Task: estimate the r2SCAN result for In substituting for Al in Ti3Al (space group P63/mmc) (1 in 6).
Answer: cell length a 5.778 Å, c-axis length 4.661 Å, average distance from the impurity site to the 12 nearest atoms 2.910 Å and change in average atomic volume 1.499 %

Task: estimate the LDA result for Co_Ru (site 3 of 3) in Ru5Mo (space group P-6m2) (20% Co).
Answer: cell length a 2.673 Å, c-axis length 12.57 Å, average distance from the impurity site to the 12 nearest atoms 2.587 Å and change in average atomic volume -3.324 %

Task: estimate the r2SCAN+D3(BJ) result for Cl_S (site 1 of 2) in ordered PtS0.5Se0.75Te0.75 (space group P3m1) (16.7% Cl).
Answer: cell length a 3.818 Å, c-axis length 20.82 Å, average distance from the impurity site to the 3 nearest atoms 2.656 Å and change in average atomic volume 0.922 %

Task: estimate the PBE result for ordered Hf0.5Zr0.5SiO4 (space group I-4).
Answer: cell length a 4.757 Å and c-axis length 10.58 Å

Task: estimate the PBEsol result for Mn_Cu (next to 2 Al, 4 Co and 8 Cu) in AlCu2Co (space group P4mm) (1 in 16).
Answer: cell length a 2.894 Å, c-axis length 5.517 Å, average distance from the impurity site to the 14 nearest atoms 2.631 Å and change in average atomic volume 0.485 %

Task: estimate the PBEsol result for Ni2Fe3 (space group P4/mmm).
Answer: cell length a 2.441 Å and c-axis length 18.11 Å

Q: What does r2SCAN+D3(BJ) give for P_Se (site 2 of 2) in ordered SnS1.5Se0.5 (space group P3m1) (16.7% P)?
A: The cell length a is 3.684 Å, the c-axis length is 24.19 Å, the average distance from the impurity site to the 3 nearest atoms is 2.610 Å and the change in average atomic volume is -0.413 %.

Q: What does PBEsol give for Ni3CoGeSi3 (space group Pm)?
A: The cell length a is 5.184 Å, the lattice parameter b is 3.270 Å and the c-axis length is 5.678 Å.

Task: estimate the PBE result for SnTlCsF6 (space group P3m1).
Answer: cell length a 6.340 Å and c-axis length 5.595 Å

Task: estimate the PBE result for Nb_Hf (site 2 of 2) in ordered Hf0.6Zr0.4C (space group C2/m) (1 in 9).
Answer: cell length a 5.706 Å, lattice parameter b 3.297 Å, c-axis length 13.59 Å, average distance from the impurity site to the 6 nearest atoms 2.287 Å and change in average atomic volume -0.846 %

Q: What does r2SCAN+D3(BJ) give for W3MoS4Te4 (space group Pm)?
A: The cell length a is 6.106 Å, the lattice parameter b is 3.291 Å and the c-axis length is 13.40 Å.

Task: estimate the PBE result for As substituting for Si (site 1 of 3) in orthorhombic BaSi2 (space group Pnma) (1 in 16).
Answer: cell length a 9.060 Å, lattice parameter b 6.747 Å, c-axis length 11.56 Å, average distance from the impurity site to the 3 nearest atoms 2.505 Å and change in average atomic volume -0.352 %